Computed values

According to PET-OMat-S (machine-learned potential), NiFeGe2 (space group P6/mmm) (1/1 superlattice) has a G_VRH of 66.77 GPa, a VRH Young's modulus of 171.0 GPa, an elastic stiffness coefficient c11 of 233.7 GPa, an elastic stiffness coefficient c12 of 111.1 GPa, an elastic stiffness coefficient c13 of 60.77 GPa and an elastic stiffness coefficient c33 of 239.2 GPa. At the rVV10 level, a nanosheet of LuOBr shows a formation energy from the elements of -3.06 eV/atom. At the r2SCAN level, CsKCeI5Br (space group Cm) (1 + 1 superlattice) shows a calculated electronic band gap of 0.87 eV. According to MACE-MPA-0 (machine-learned potential), Cd2Zn2Mg2S4TeSe (space group Cm) (1/1 superlattice) has a G_VRH of 17.26 GPa, a VRH Young's modulus of 46.28 GPa, a max. Γ phonon freq. (computed cell) of 301.4 cm-1, a Poisson's ratio (Hill) of 0.341, a polycrystalline longitudinal elastic wave velocity v_l of 4.206 km/s and a transverse sound velocity v_t of the polycrystalline aggregate of 2.069 km/s. At the PET-OMat-S (machine-learned potential) level, Cu2LaCaSi2Ge2 (space group Cm) (2/2 superlattice) shows a G_VRH of 35.98 GPa, a VRH Young's modulus of 93.37 GPa, a Poisson's ratio (Hill) of 0.298, a polycrystalline longitudinal elastic wave velocity v_l of 4.768 km/s, a transverse sound velocity v_t of the polycrystalline aggregate of 2.559 km/s and a Debye characteristic temperature from elastic data of 317.9 K. At the PBEsol level, AlLaTe2 (space group Pm) shows a formation energy from the elements of -1.07 eV/atom. According to LAK, ZrTa2NiSi4 (space group Pm) (remark: doubtful: it includes the strain energy of another functional's geometry) has a formation energy from the elements of -0.36 eV/atom. According to PBEsol, ScAu (space group Pmma) has a bulk modulus K of 115 GPa. According to r2SCAN, ordered CaZn0.5Cd0.5P (space group P2/m) (2/2 superlattice) has a strong-absorption onset (α = 10 μm⁻¹) of 2.110 eV, a power reflection coefficient at 589 nm of 39.98 %, a 589 nm refractive index of 4.390, an absorption index k at 589 nm of 0.454, a 193 nm refractive index of 1.172 and an absorption index k at 193 nm of 1.728. According to r2SCAN, GaTiSc (space group P4/nmm) has a crystal density of 4.695 g/cm³, a mean nearest-neighbour (NN) spacing of 2.792 Å, a lattice parameter a of 3.921 Å, a c-axis lattice parameter of 7.479 Å and an average distance d_avg from Ga to the 9 nearest atoms of 2.820 Å. At the PBEsol+D3 level, TbCsS2 (space group R-3m) shows a maximum site-projected spin moment of 6.059 μ_B. At the revTPSS level, PdVTa (space group P4mm) (1/1 superlattice) (remark: doubtful) shows a 589 nm refractive index of 3.510.